Computed values

Compound, Space group, System, Method, Remark, Result
hafnium monocarbide, Fm-3m, "vacancy-mediated migration of Sn, on C's site, paired with a vacancy of C", DFT (r2SCAN), not checked against measurements, "Eb(solute–vacancy), with Eb > 0 for attraction 0.18 eV"
amorphous Ga-Zn oxide (Ga:Zn = 1:1), -, "O atom (neighbours Zn at 1.84 Å (which has 4 O), Zn at 1.85 Å (4 O), Zn at 1.94 Å (4 O)), defect-free, quenched sample 1, 1 eV broadening, energy scale calibrated to ZnO's measured peak", LAK with a full core hole on r2SCAN geometries, such values missed their lab check; a learned potential made the glass, O K-edge XANES onset energy at σ = 0.25 Mb 531.66 eV; O K-edge absorption centroid position in the 528–548 eV window 538.48 eV; O K-edge XAS peak position (1st of 3 peaks) 534.6 eV; hν at the 2nd of 3 O K-edge absorption maxima 542.1 eV; O K-edge absorption peak energy (3rd of 3 peaks) 545.0 eV
ZrSiO4, I41/amd, "Al on Si's site next to interstitial H, charge -1, spin 1/2, about C1 symmetry, nucleus: O with 1 Si at 1.61 Å and 2 Zr at 2.21 to 2.22 Å, 2.22 Å from the atom with the most spin", DD-PBE0 on HSE06 geometries, "this charge is never the stable one; the sign means little, as η is near 1", ¹⁷O quadrupole coupling constant -2.67 MHz
"vacancy-compensated Sc-doped HfO₂ in the antipolar Pbca structure, 6.25% Sc on cation sites, 1.56% V_O on O sites", -, "clamped to the polar phase's (001) plane at +3% biaxial strain, in its own lowest orientation, one quasi-random Hf30Sc2O63 cell", HSE06 on r2SCAN+rVV10 geometries, not checked against measurements, calculated energy band gap (counting any defect levels) 5.19 eV
α-cristobalite SiO₂(101) with 4.9 Q³ silanols/nm², -, "V atom (in ClOV; bonded to O and Cl, and to 2 O of the surface) of the adsorbed product of the step O-VOCl2* + H → O-VOCl* + HCl (earlier: VOCl3 binds at O-H and loses Cl as HCl), coverage 0.61 per nm²", r2SCAN on r2SCAN+rVV10 geometries, "the product may have lower forms; less sure, as electrons probably drifted into a level that the hole pulls down", "final-state partial charge on V from Bader analysis, including the charge of the core hole 1.80 e; on-site spin magnetic moment μs of V (XPS final state, with core hole) 1.17 Bohr magnetons; number of electrons gained by the adsorbate on core-hole formation from Bader analysis, which overestimates the charge transfer 0.51"
bimolecular gas-phase exchange MoF₅ + BCl₃ → MoClF₄ + BCl₂F, -, -, transition-state theory with Eckart tunneling on PBE0-D3(BJ)//ωB97X-D3(BJ), "not checked against measurements; overstated, as the saddle lies below the reactants", common logarithm of the high-pressure limiting rate coefficient in cm³ molecule⁻¹ s⁻¹ at 100 °C -13.9; common logarithm of the high-pressure limiting rate coefficient in cm³ molecule⁻¹ s⁻¹ at 200 °C -14.1; common logarithm of the high-pressure limiting rate coefficient in cm³ molecule⁻¹ s⁻¹ at 300 °C -14.2; common logarithm of the high-pressure limiting rate coefficient in cm³ molecule⁻¹ s⁻¹ at 400 °C -14.3
hydroxylated m-ZrO₂(-111) at a bridging OH coverage of 4.5 nm⁻², -, "surface O atom (bonded to Zr, and to Ta of the adsorbate; 0.1 Å below the adsorbate-free surface's top heavy atom) beside intact adsorbed TaCl5, coverage 0.75 per nm²", r2SCAN ΔSCF on r2SCAN+rVV10 geometries, "its lab check passed, but had no case like this; a bond of the surface opens", "O 1s core-level binding energy (CLBE, from the surface's pre-adsorption vacuum level, aligned to one measured peak) 535.01 eV; ΔBE(O 1s) vs. the substrate peak 0.35 eV; initial-state contribution to the O 1s core-level shift relative to the substrate peak 0.46 eV; O 1s XPS shift due to final-state effects, measured from the substrate's own peak -0.11 eV"
O atom adsorbed on Rh(111) at a F precoverage of 9.9 nm⁻², -, 1.01 nm² cell, RPBE//rev-vdW-DF2, the same calculation in rev-vdW-DF2 missed its lab check on clean surfaces, E_form using H₂O gas and H₂ gas as references 1.29 eV; shift in adsorption energy vs. the clean surface (positive if weaker) 0.68 eV
a Si dangling bond (backed by three C) with B in place of the Si near the interface of nitrided SiO2 on the polar faces of 4H-SiC, -, "0.7 Å into the 4H-SiC from interface 1, the Si face, (0001), of 4H-SiC against nitrided SiO2", hybrid DFT (HSE06), one site in one model; not checked against measurements, passivation reaction energy (negative if exothermic) exchanging atoms with α-rhombohedral B and Si (Fermi level at mid-gap of 4H-SiC) -0.41 eV
AlCl₃* → AlCl₂* + Cl* on the Al-terminated Al₃Ta(110) surface with 8.6 CH₃/nm² preadsorbed, -, 1.4 nm² cell, optB88-vdW//rev-vdW-DF2, the same calculation in rev-vdW-DF2 missed its lab check on clean surfaces' barriers; the layer has a lower arrangement that the search missed; no saddle was found on the path; it binds differently on the clean surface, "change in peak energy of the proposed reaction pathway from the clean surface, both referenced to the gas phase 2.91 eV"
cation-codoped polar orthorhombic ZrO₂ containing La (6.25% of cation sites) and Ta (6.25% of cation sites), -, "clamped to the polar phase's (001) plane at +2% biaxial strain, in its own lowest orientation, one quasi-random Zr28La2Ta2O64 cell", HSE06 on r2SCAN+rVV10 geometries, not checked against measurements, calculated energy band gap (counting any defect levels) 5.26 eV
monoclinic hafnium dioxide, -, "Nb–Si defect pair (Nb(Hf)–Si(Hf)), charge -1, C1 symmetry", DFT (r2SCAN), -, mean separation of the defect's silicon atom from 2 neighbouring oxygen atoms 1.714 Å; net μ_spin 2 Bohr magnetons
gas-phase oxidative addition of CH₃OH to IrH(CO)₃ to form IrH₂(CH₃O)(CO)₃, -, -, ωB97X-D3(BJ), -, "q(Ir) (Hirshfeld, reactant 1) -0.10 e; O–H interatomic distance for the bond undergoing reaction in the second reactant 0.96 Å; Mayer bond order (MBO) of the reactive O–H bond in the second reactant 0.98; q_Hirshfeld(O) in reactant 2 -0.26 e"
pristine C54 TiSi₂(001), -, "N atom (bonded to 2 C and W, and to Ti of the surface) of intact adsorbed W(NtBu)2(NMe2)2, coverage 0.64 per nm²", PBEsol ΔSCF on r2SCAN+rVV10 geometries, "not checked against measurements; the thin slab distorts; the surface is metastable, as it has a lower form; partly dissociated, with a bond stretched by over 18%; a bond of the surface opens", "core-level N 1s binding-energy shift (relative to N bonded to 2 C and W in gaseous W(NtBu)2(NMe2)2, after adding the adsorbate-free surface's work function) -1.49 eV"
luzonite Ga0.75Al0.25As, "P-43m, No. 215", "Bi-for-Al substitution, ordered alloy, chemical potentials referenced to the elemental phases", r2SCAN with HSE06 band edges, not checked against measurements, ΔHf (EF = E_VBM + Eg/2) 2.94 eV; thermodynamically stable charge state at EF = E_VBM + Eg/2 1 e
ScAl, Pm-3m, "free-standing 1.43 nm thick (110) film, 6 atomic layers, 300 K, current along [001]", DFT (r2SCAN), not checked against measurements, "ballistic conductance divided by width (Gb/W) 6.77 G₀/nm; conductance per unit cross-section in the ballistic limit 0.367 ×10¹⁵ S/m²; conductance per unit cross section relative to bulk in the ballistic limit 0.967; conductivity ratio σ/σ_bulk assuming equal, constant relaxation times 0.904"